Computed values

At the r2SCAN meta-GGA level, La₂Au₃Ge (space group Pmm2) shows a ρ × λ (worst axis) of 37.1 ×10⁻¹⁶ Ω m².